Computed values

Task: estimate the PBEsol result for a (110)-oriented film of intermetallic Ru$_{2}$AuAl$_{3}$ (roughly 11 angstroms thick, using the ordered phase's crystallographic axes, outermost aluminum atoms replaced by gallium).
Answer: ⟨d$_{NN}$⟩ 2.542 Å, thickness t measured between outermost atomic centres 8.899 Å and substituent–host NN distance in the slab 2.551 Å

Task: estimate the r2SCAN+D3(BJ) result for the titanium telluride TiTe$_{3}$ in P$\bar{1}$, No. 2.
Answer: computed bandgap 0.00 eV

Task: estimate the MACE-MPA-0 (machine-learned potential) result for the (001) face of PtSTe in P2$_{1}$/m, No. 11 (13.4 Å slab).
Answer: E$_{surf}$ 0.87 J m⁻²

Q: What does r2SCAN+rVV10 give for the (100) face of calcium nickel antimonide CaNiSb$_{2}$ in P4/nmm, No. 129 (8.6 Å slab) (remark: doubtful)?
A: The work function φ is 4.03 eV.

Task: estimate the vdW-DF3-opt1 result for the (110) face of strontium tantalum oxide Sr$_{2}$Ta$_{2}$O$_{7}$ in C2/m, No. 12 (16.7 Å slab).
Answer: ionization potential 6.22 eV

Q: What does PBEsol give for intermetallic Sc$_{3}$Ru$_{2}$NiSn$_{3}$ in P$\bar{6}$2m, No. 189?
A: The stiffness matrix element C33 is 159.0 GPa, the stiffness matrix element C44 is 71.74 GPa, the Hill-averaged Poisson ratio is 0.318, the polycrystalline longitudinal elastic wave velocity v$_{l}$ is 5.104 km s⁻¹, the shear sound speed (polycrystalline) is 2.639 km s⁻¹ and the Debye temperature from elastic constants is 337.3 K.

Q: What does SCAN give for a neutral cobalt vacancy (V$_\text{Co}$) in intermetallic Co$_{2}$PdAl$_{3}$ in P4/mmm, No. 123 (24-atom host supercell)?
A: The DOS within ~0.4 eV of E$_{F}$ is 0.408 states/eV per atom.

Q: What does HSE06 give for a neutral indium vacancy (V$_\text{In}$) (site 1 of 2) in indium gallium aluminum antimonide InGaAlSb$_{3}$ in Pm, No. 6 (vs. pure elements, 48 atoms/cell) (remark: doubtful: it includes the strain energy of another functional's geometry)?
A: The formation energy is 2.51 eV.

Task: estimate the r2SCAN result for the (010) surface of Zr2Ti3RuN6 in C2/m (9.2 Å film).
Answer: ⟨d$_{NN}$⟩ 2.088 Å, geometric slab thickness excluding atomic radii 7.618 Å and shortest nearest-neighbor distance 1.973 Å

Task: estimate the r2SCAN result for nitrogen replacing oxygen (N$_\text{O}$) in barium titanium tin oxide Ba$_{2}$TiSnO$_{6}$ in Fm$\bar{3}$m, No. 225 (1/24 substitution).
Answer: total spin moment per cell 1 μ_B and maximum spin magnetic moment on a single atom 0.659 μ_B

Task: estimate the PBEsol result for the (11-20) surface of GaAl4P2As3 in R3m (4.0 Å film).
Answer: conduction band minimum below the vacuum level 3.83 eV

Q: What does rev-vdW-DF2 give for a neutral copper vacancy (V$_\text{Cu}$) in lanthanum palladium copper germanide La$_{2}$PdCuGe$_{2}$ in P$\bar{6}$m2, No. 187 (vs. pure elements, 24 atoms/cell) (remark: doubtful: it includes the strain energy of another functional's geometry)?
A: The formation energy is 1.02 eV.

Q: What does PBEsol give for the hafnium nickel germanide HfNi$_{3}$Ge$_{2}$ in P6$_{3}$/mmc, No. 194?
A: The DOS within ~0.4 eV of E$_{F}$ is 0.579 states/eV per atom, the shear modulus (VRH average) is 70.81 GPa, the polycrystalline Young's modulus (Hill) is 188.4 GPa, the stiffness matrix element C11 is 300.2 GPa, the stiffness matrix element C12 is 160.2 GPa and the stiffness matrix element C13 is 121.5 GPa.

Task: estimate the r2SCAN result for a (110)-oriented film of intermetallic Zr$_{2}$FeIn (~9 Å thick, indexed on the ordered crystal's axes).
Answer: DOS within ~0.2 eV of E$_{F}$ 0.590 states/eV per atom, spin polarization near the Fermi level 10.51 % and maximum spin magnetic moment on a single atom 2.088 μ_B

Task: estimate the LDA result for a (110)-oriented film of intermetallic CrAl (thickness of about 11 Å, with substitution of the outermost Al by Ga) (remark: doubtful).
Answer: work function φ 4.30 eV

Task: estimate the r2SCAN result for the (110) face of intermetallic Ru$_{4}$RhPt$_{3}$ in P4mm, No. 99 (3.8 Å slab).
Answer: work function φ 5.33 eV

Task: estimate the r2SCAN+SOC result for the (100) face of hafnium vanadium germanide HfVGe in P4/nmm, No. 129 (11.0 Å slab).
Answer: DOS within ~0.2 eV of E$_{F}$ 0.672 states/eV per atom

Q: What does HSE06 give for a (001)-oriented film of AgBS$_{2}$ (roughly 9 angstroms thick, using the ordered phase's crystallographic axes, outermost sulfur atoms replaced by selenium)?
A: The computed E$_{g}$ (direct) is 2.734 eV.

Task: estimate the PBEsol result for the magnesium copper phosphide Mg$_{2}$Cu$_{3}$P in P6$_{3}$/mmc, No. 194.
Answer: stiffness matrix element C33 217.1 GPa, stiffness matrix element C44 53.42 GPa, Hill-averaged Poisson ratio 0.274, polycrystalline longitudinal elastic wave velocity v$_{l}$ 5.787 km s⁻¹, shear sound speed (polycrystalline) 3.228 km s⁻¹ and Debye temperature from elastic constants 447.2 K

Q: What does r2SCAN-L give for CrSeBr in Pmmn, No. 59?
A: The hole effective mass m$_{h}$* harmonically averaged over directions is 0.171 m_e and the maximum spin magnetic moment on a single atom is 3.032 μ_B.

Q: What does HSE06+D3(BJ) give for a sheet of Ta5Te2 in I4/mmm (1 layer)?
A: The DOS within ~0.2 eV of E$_{F}$ is 0.447 states/eV per atom.

Task: estimate the r2SCAN+SOC result for the (001) surface of Ti3Rh2Pt2 in C2/m (18.8 Å film).
Answer: work function φ 4.44 eV

Q: What does LDA give for Cd$_{6}$TeSe$_{5}$ in P1, No. 1 (remark: doubtful: it includes the strain energy of another functional's geometry)?
A: The ΔH$_{mix}$ relative to CdTe (P3121) and CdSe (P3121) is 7.958 meV/atom.

Task: estimate the LDA result for a neutral germanium vacancy (V$_\text{Ge}$) (site 2 of 7) in tin germanide Sn$_{5}$Ge$_{7}$ in P3m1, No. 156 (36-atom host supercell) (remark: doubtful).
Answer: total spin moment per cell 0.161 μ_B and maximum spin magnetic moment on a single atom 0.026 μ_B